DFT results

AM05 predicts that a (100) slab of Pd2Si2Sr (I4/mmm) (slab thickness = 10.7 Å) has a density of states within about 0.2 eV of the Fermi level of 0.552 states/eV per atom. r2SCAN+rVV10 gives CaPtAs (P-6m2) a density of states within about 0.2 eV of the Fermi level of 0.433 states/eV per atom and a mean Fermi velocity of 6.425 10⁵ m/s.